DFT results

ScGeSe3 in Cmc21, #36 / OFR2 / average DOS within approximately ±0.2 eV of the Fermi level 0.258 states/eV per atom
Li3Sn in Fm-3m, #225, at 3 GPa / AM05 / average DOS within approximately ±0.2 eV of the Fermi level 0.291 states/eV per atom / average electron speed at the Fermi level 8.884 10⁵ m/s
RuPt2Cd in P4/mmm, #123 / HISS / average DOS within approximately ±0.2 eV of the Fermi level 0.420 states/eV per atom / average electron speed at the Fermi level 6.792 10⁵ m/s
Ca3CuAg2 in P4/mmm / r2SCAN / average DOS within approximately ±0.2 eV of the Fermi level 0.763 states/eV per atom / unscreened plasma energy averaged over polarisation directions 6.231 eV / ħω_p,ab 6.209 eV / Drude plasma energy ħω_p along the c axis 6.273 eV / ⟨ρλ⟩ (orientational average) 9.664 10⁻¹⁶ Ω m² / resistivity–mean free path product in the basal plane 9.621 10⁻¹⁶ Ω m²
HfZrTa2Si2 in I4mm, #107 / HSE06 / average DOS within approximately ±0.2 eV of the Fermi level 0.326 states/eV per atom / VRH shear modulus G 77.80 GPa / isotropic Young's modulus in the Voigt–Reuss–Hill (VRH) scheme 202.7 GPa / single-crystal elastic constant C11 222.1 GPa / single-crystal elastic constant C12 187.8 GPa / single-crystal elastic constant C13 94.54 GPa
Ta5Pt in C2/m, #12, +1.5% biaxial strain in the (100) plane / N12 / average DOS within approximately ±0.2 eV of the Fermi level 0.696 states/eV per atom / energy difference ΔE with respect to the unstrained lattice 6.964 meV/atom / mean in-plane stress (negative in compression) 4.479 GPa
NiAgTe in P4/nmm, #129, on the lattice of NiCuTe / LDA / average DOS within approximately ±0.2 eV of the Fermi level 0.376 states/eV per atom
BaSrGa4 in F-43m, #216 / AM05 / average DOS within approximately ±0.2 eV of the Fermi level 0.563 states/eV per atom
Ge3Si6C in R3m, #160 / r2SCAN / average DOS within approximately ±0.2 eV of the Fermi level 0.048 states/eV per atom
Sn7C in Pmm2, +0.75% uniaxial strain along [001] / PBEsol / average DOS within approximately ±0.2 eV of the Fermi level 0.222 states/eV per atom / energy difference ΔE with respect to the unstrained lattice 0.198 meV/atom / uniaxial tensile stress (negative in compression) 0.313 GPa
PtTe in R-3m, #166, +1.6% biaxial strain in the (0001) plane, other dimensions held / r2SCAN+D3(BJ) / average DOS within approximately ±0.2 eV of the Fermi level 0.447 states/eV per atom / average electron speed at the Fermi level 8.067 10⁵ m/s / energy difference ΔE with respect to the unstrained lattice 7.722 meV/atom / mean in-plane stress (negative in compression) 3.266 GPa
MoSnPtS6 in Cm, #8 / LDA / average DOS within approximately ±0.2 eV of the Fermi level 0.392 states/eV per atom
Y2AgAuTe in P-6m2, #187, at 3 GPa / HISS / average DOS within approximately ±0.2 eV of the Fermi level 0.737 states/eV per atom
Rh3Zn2Sb in P-3m1, #164, +1% uniaxial strain along [11-20] / LDA / average DOS within approximately ±0.2 eV of the Fermi level 0.570 states/eV per atom
Sc2Cu3In2 in R-3m, #166 / N12 / average DOS within approximately ±0.2 eV of the Fermi level 0.652 states/eV per atom
SrIrCuZn in R3m / v2-sregTM / average DOS within approximately ±0.2 eV of the Fermi level 0.447 states/eV per atom / average electron speed at the Fermi level 4.843 10⁵ m/s
SrAg2GaSn in Imm2, #44 / rev-vdW-DF2 / average DOS within approximately ±0.2 eV of the Fermi level 0.493 states/eV per atom
Hf3C2O in P-3m1, #164 / r2SCAN-L / average DOS within approximately ±0.2 eV of the Fermi level 0.280 states/eV per atom
Pt4Si in I4/m, #87 / r2SCAN / average DOS within approximately ±0.2 eV of the Fermi level 0.645 states/eV per atom
Au4InSn3 in Pmm2, #25 / LDA / average DOS within approximately ±0.2 eV of the Fermi level 0.338 states/eV per atom
Ni4PtAl5 in P4/mmm, #123 / r2SCAN / average DOS within approximately ±0.2 eV of the Fermi level 0.392 states/eV per atom
half-Heusler MgAuSn in F-43m, #216 / r2SCAN / average DOS within approximately ±0.2 eV of the Fermi level 0.336 states/eV per atom / average electron speed at the Fermi level 10.36 10⁵ m/s / unscreened plasma energy averaged over polarisation directions 6.747 eV / ⟨ρλ⟩ (orientational average) 12.12 10⁻¹⁶ Ω m²
Ag2LaInSi in I4mm, #107 / HSE06 / average DOS within approximately ±0.2 eV of the Fermi level 0.320 states/eV per atom
VMnGa in I4mm, #107, -0.75% uniaxial strain along [001] / LDA / average DOS within approximately ±0.2 eV of the Fermi level 1.028 states/eV per atom / average electron speed at the Fermi level 2.134 10⁵ m/s / energy difference ΔE with respect to the unstrained lattice 0.526 meV/atom / uniaxial tensile stress (negative in compression) -1.593 GPa
Li3ScBi2 in P-3m1, #164 / HSE06 / average DOS within approximately ±0.2 eV of the Fermi level 0.083 states/eV per atom
HfZr2Cu in P4/mmm, #123, on the lattice of HfZr2Ag / BEEF-vdW / average DOS within approximately ±0.2 eV of the Fermi level 0.851 states/eV per atom / average electron speed at the Fermi level 2.471 10⁵ m/s
ZrFe4Au in F-43m, #216, -0.5% biaxial strain in the (001) plane / PBEsol / average DOS within approximately ±0.2 eV of the Fermi level 1.040 states/eV per atom / near-E_F spin polarization -47.09 % / largest local spin magnetic moment μ_spin 1.975 Bohr magnetons / energy difference ΔE with respect to the unstrained lattice 0.670 meV/atom / mean in-plane stress (negative in compression) -1.517 GPa
purple plague (gold dialuminide), -1.5% biaxial strain in the (111) plane / SCAN / average DOS within approximately ±0.2 eV of the Fermi level 0.286 states/eV per atom / average electron speed at the Fermi level 11.21 10⁵ m/s / energy difference ΔE with respect to the unstrained lattice 5.670 meV/atom / mean in-plane stress (negative in compression) -3.281 GPa
BaPdZn2 in R-3m, +1.2% biaxial strain in the (0001) plane / OFR2 / average DOS within approximately ±0.2 eV of the Fermi level 0.581 states/eV per atom / average electron speed at the Fermi level 5.005 10⁵ m/s / energy difference ΔE with respect to the unstrained lattice 3.185 meV/atom / mean in-plane stress (negative in compression) 1.757 GPa
TiTaCd2 in P4/mmm, #123 / HISS / average DOS within approximately ±0.2 eV of the Fermi level 0.374 states/eV per atom / near-E_F spin polarization 0.52 % / largest local spin magnetic moment μ_spin 1.326 Bohr magnetons
PtCoO2 delafossite, +4.5% shear strain between [1-100] and [11-20] / HSE06 / average DOS within approximately ±0.2 eV of the Fermi level 0.064 states/eV per atom / energy difference ΔE with respect to the unstrained lattice 4.275 meV/atom / stress in shear 4.107 GPa
NbMoS2Se2 in P-6m2, #187 / r2SCAN+rVV10 / average DOS within approximately ±0.2 eV of the Fermi level 0.532 states/eV per atom